Zr₂LaNaO₆ (P4/mmm) (under 9 GPa) was studied in PET-OMAD-S+D3(BJ) (machine-learned potential), where its mean atomic volume equals 13.0 A^3/atom.
KGeBiBr2 (P-6m2) (at 1.5 GPa) was studied in DFT-PBEsol, where its average DOS within approximately ±0.2 eV of the Fermi level equals 1.025 states/eV per atom.
Within DFT-PBEsol, ordered Hf₀.₂₅Zr₀.₇₅O₂ (Pmm2) (biaxial ε∥ = +0.8%, (100) plane) is found to have an elastic strain energy of 1.115 meV atom⁻¹ and a half-trace of the in-plane stress tensor (compression negative) of 2.314 GPa.
Within DFT-PBEsol, NiPtFe₂ (I4/mmm) is found to have an in-plane ρ0 × λ (⊥ c) of 7.715 10⁻¹⁶ Ω m² and a ρ0 × λ (∥ c) of 8.624 10⁻¹⁶ Ω m².
Within DFT (LDA), Fe₂BiScO₆ (R3) (biaxial ε∥ = -4.5%, (0001) plane) (remark: doubtful: the run may have ended in a false, metastable or unconverged electronic or spin state) is found to have a c of 14.16 Å, a crystallographic density Dx of 7.512 g/cm³, an average nearest-neighbor distance of 1.939 Å, a shortest Bi–X distance (X in the first shell) of 2.286 Å, a largest Bi–ligand distance in the first coordination shell of 2.390 Å and an out-of-plane strain normal to (0001) of 5.781 %.
LiAgCO3 (Cc) was studied in revPBE, where its me* equals 0.67 m_0.
Hf3Si3N8 (R3) was studied in B3LYP, where its calculated minimum vertical band gap equals 4.426 eV.
Within DFT-PBEsol, YBi2O4Cl (P4/mmm) (+2.25% uniaxial strain along [001]) is found to have an elastic strain energy of 2.249 meV atom⁻¹ and a uniaxial tensile stress (negative in compression) of 1.909 GPa.
Within DFT-r2SCAN, Sc2LuAlO6 (P-6m2) (at 3 GPa) is found to have a unit cell dimension a of 3.406 Å, a c of 11.70 Å, a crystallographic density Dx of 5.480 g/cm³, an average nearest-neighbor distance of 1.997 Å, a shortest Al–X distance (X in the first shell) of 1.790 Å and a largest Al–ligand distance in the first coordination shell of 1.966 Å.
PtCoFe₂ (Pmm2) (biaxial ε∥ = -0.8%, (001) plane) was studied in DFT-PBE, where its largest Co–ligand distance in the first coordination shell equals 3.028 Å.
TiSnN₂ (R-3m) was studied in PET-OMAD-S (machine-learned potential), where its mean atomic volume equals 12.1 A^3/atom.
Bi₃GaIn₂ (Imm2) was studied in DFT-PBEsol (remark: doubtful), where its average DOS within approximately ±0.2 eV of the Fermi level equals 0.109 states/eV per atom.